Simulation summary

## In1 Mg6 Zn1 (No. 187)
r2SCAN results
mean Bader basin volume V_Bader of Mg: 10.1 Å^3
mean Bader basin volume V_Bader of Zn: 49.4 Å^3
mean Bader basin volume V_Bader of In: 56.3 Å^3

## Ag1 Zn1 Zr1 (No. 194)
r2SCAN results
mean Bader basin volume V_Bader of Zr: 15.8 Å^3
mean Bader basin volume V_Bader of Ag: 20.9 Å^3
mean Bader basin volume V_Bader of Zn: 16.1 Å^3

## Ca2SbAt (R-3m)
r2SCAN+rVV10 results
mean Bader basin volume V_Bader of Ca: 15.9 Å^3
mean Bader basin volume V_Bader of Sb: 53.7 Å^3
mean Bader basin volume V_Bader of At: 56.1 Å^3

## La2 P1 Pd8 (No. 38)
r2SCAN results
mean Bader basin volume V_Bader of La: 20.9 Å^3
mean Bader basin volume V_Bader of Pd: 18.3 Å^3
mean Bader basin volume V_Bader of P: 15.3 Å^3

## Hf3 N1 Rh1 (No. 63)
r2SCAN results
mean Bader basin volume V_Bader of Hf: 14.6 Å^3
mean Bader basin volume V_Bader of Rh: 25.3 Å^3
mean Bader basin volume V_Bader of N: 12.1 Å^3

## Br5 In1 Na2 Pb1 (No. 36)
r2SCAN+rVV10 results
mean Bader basin volume V_Bader of Na: 10.2 Å^3
mean Bader basin volume V_Bader of Pb: 24.7 Å^3
mean Bader basin volume V_Bader of In: 36.5 Å^3
mean Bader basin volume V_Bader of Br: 41.9 Å^3

## Ru1 Si1 Tm1 (No. 62)
r2SCAN results
mean Bader basin volume V_Bader of Tm: 14.6 Å^3
mean Bader basin volume V_Bader of Ru: 20.8 Å^3
mean Bader basin volume V_Bader of Si: 16.3 Å^3

## C12H12Cu2O4S4 (No. 14)
r2SCAN+rVV10 results
mean Bader basin volume V_Bader of Cu: 14.2 Å^3
mean Bader basin volume V_Bader of H: 6.1 Å^3
mean Bader basin volume V_Bader of C: 9.3 Å^3
mean Bader basin volume V_Bader of O: 15.2 Å^3
mean Bader basin volume V_Bader of S: 21.5 Å^3

## Cr3S4-type FeTi2S4
r2SCAN results
mean Bader basin volume V_Bader of Fe: 10.5 Å^3
mean Bader basin volume V_Bader of Ti: 9.2 Å^3
mean Bader basin volume V_Bader of S: 22.4 Å^3

## Y6Rh2Sn (Immm)
r2SCAN results
mean Bader basin volume V_Bader of Y: 21.3 Å^3
mean Bader basin volume V_Bader of Rh: 32.2 Å^3
mean Bader basin volume V_Bader of Sn: 45.3 Å^3

## Br4 Cd1 Cs1 Rb1 (No. 11)
r2SCAN+rVV10 results
mean Bader basin volume V_Bader of Cs: 40.6 Å^3
mean Bader basin volume V_Bader of Rb: 29.2 Å^3
mean Bader basin volume V_Bader of Cd: 20.4 Å^3
mean Bader basin volume V_Bader of Br: 43.0 Å^3

## C12H12F4I2N2 (P-1)
r2SCAN+rVV10 results
mean Bader basin volume V_Bader of C: 8.6 Å^3
mean Bader basin volume V_Bader of H: 6.5 Å^3
mean Bader basin volume V_Bader of N: 9.3 Å^3
mean Bader basin volume V_Bader of I: 44.0 Å^3
mean Bader basin volume V_Bader of F: 15.3 Å^3

## P4 U3 Y1 (No. 65)
r2SCAN results
mean Bader basin volume V_Bader of Y: 15.2 Å^3
mean Bader basin volume V_Bader of U: 21.2 Å^3
mean Bader basin volume V_Bader of P: 26.5 Å^3

## S4 V3 (No. 12)
r2SCAN results
mean Bader basin volume V_Bader of V: 9.7 Å^3
mean Bader basin volume V_Bader of S: 21.8 Å^3

## Al1 La1 Pt2 Sc1 (No. 119)
r2SCAN results
mean Bader basin volume V_Bader of La: 22.1 Å^3
mean Bader basin volume V_Bader of Sc: 10.9 Å^3
mean Bader basin volume V_Bader of Pt: 31.4 Å^3
mean Bader basin volume V_Bader of Al: 9.9 Å^3

## Al1 La3 S7 V1 (No. 173)
r2SCAN results
mean Bader basin volume V_Bader of La: 20.8 Å^3
mean Bader basin volume V_Bader of Al: 5.0 Å^3
mean Bader basin volume V_Bader of V: 10.8 Å^3
mean Bader basin volume V_Bader of S: 28.2 Å^3

## V4SnC2S (P-6m2)
r2SCAN results
mean Bader basin volume V_Bader of V: 9.0 Å^3
mean Bader basin volume V_Bader of Sn: 23.3 Å^3
mean Bader basin volume V_Bader of C: 11.4 Å^3
mean Bader basin volume V_Bader of S: 16.9 Å^3

## Al9 Fe2 Mg1 (No. 191)
r2SCAN results
mean Bader basin volume V_Bader of Mg: 9.3 Å^3
mean Bader basin volume V_Bader of Fe: 29.9 Å^3
mean Bader basin volume V_Bader of Al: 13.6 Å^3

## Co4 Pd3 (No. 139)
r2SCAN results
mean Bader basin volume V_Bader of Co: 11.0 Å^3
mean Bader basin volume V_Bader of Pd: 15.0 Å^3

## Ca1 La1 Ni1 Si1 (No. 160)
r2SCAN+rVV10 results
mean Bader basin volume V_Bader of Ca: 21.9 Å^3
mean Bader basin volume V_Bader of La: 40.6 Å^3
mean Bader basin volume V_Bader of Ni: 20.6 Å^3
mean Bader basin volume V_Bader of Si: 24.3 Å^3

## Ag1 Al1 Ti2 (No. 123)
r2SCAN results
mean Bader basin volume V_Bader of Ti: 12.7 Å^3
mean Bader basin volume V_Bader of Ag: 21.4 Å^3
mean Bader basin volume V_Bader of Al: 19.5 Å^3

## Ag2CdSnSe3S (Cm)
r2SCAN+rVV10 results
mean Bader basin volume V_Bader of Ag: 23.3 Å^3
mean Bader basin volume V_Bader of Cd: 21.8 Å^3
mean Bader basin volume V_Bader of Sn: 21.0 Å^3
mean Bader basin volume V_Bader of Se: 32.0 Å^3
mean Bader basin volume V_Bader of S: 27.5 Å^3

## Ag1 I2 Rb3 (No. 139)
r2SCAN+rVV10 results
mean Bader basin volume V_Bader of Rb: 31.7 Å^3
mean Bader basin volume V_Bader of Ag: 60.4 Å^3
mean Bader basin volume V_Bader of I: 64.6 Å^3

## In5 Nb4 Ni2 (No. 10)
r2SCAN results
mean Bader basin volume V_Bader of Nb: 16.6 Å^3
mean Bader basin volume V_Bader of Ni: 14.1 Å^3
mean Bader basin volume V_Bader of In: 21.3 Å^3

## SrAgGa3 (I4mm)
r2SCAN results
mean Bader basin volume V_Bader of Sr: 19.4 Å^3
mean Bader basin volume V_Bader of Ag: 24.4 Å^3
mean Bader basin volume V_Bader of Ga: 21.0 Å^3

## Ba2 Cu1 Pd2 (No. 15)
r2SCAN results
mean Bader basin volume V_Bader of Ba: 27.1 Å^3
mean Bader basin volume V_Bader of Pd: 25.7 Å^3
mean Bader basin volume V_Bader of Cu: 21.8 Å^3

## Ge3 Ni1 Y2 (No. 25)
r2SCAN results
mean Bader basin volume V_Bader of Y: 15.9 Å^3
mean Bader basin volume V_Bader of Ni: 17.9 Å^3
mean Bader basin volume V_Bader of Ge: 22.8 Å^3

## Au1 Sc2 Si1 (No. 38)
r2SCAN results
mean Bader basin volume V_Bader of Sc: 11.5 Å^3
mean Bader basin volume V_Bader of Au: 29.5 Å^3
mean Bader basin volume V_Bader of Si: 25.8 Å^3

## Ba1 In2 O4 (No. 11)
r2SCAN results
mean Bader basin volume V_Bader of Ba: 25.5 Å^3
mean Bader basin volume V_Bader of In: 11.9 Å^3
mean Bader basin volume V_Bader of O: 15.2 Å^3

## Mg6PtGa2 (P-62m)
r2SCAN results
mean Bader basin volume V_Bader of Mg: 7.2 Å^3
mean Bader basin volume V_Bader of Pt: 45.9 Å^3
mean Bader basin volume V_Bader of Ga: 41.3 Å^3

## C14H8Mn2N12W (No. 2)
r2SCAN+rVV10 results
mean Bader basin volume V_Bader of Mn: 12.3 Å^3
mean Bader basin volume V_Bader of W: 10.7 Å^3
mean Bader basin volume V_Bader of C: 9.9 Å^3
mean Bader basin volume V_Bader of N: 18.8 Å^3
mean Bader basin volume V_Bader of H: 5.5 Å^3

## Au1 Sc3 Zn1 (No. 63)
r2SCAN results
mean Bader basin volume V_Bader of Sc: 14.0 Å^3
mean Bader basin volume V_Bader of Au: 32.3 Å^3
mean Bader basin volume V_Bader of Zn: 24.2 Å^3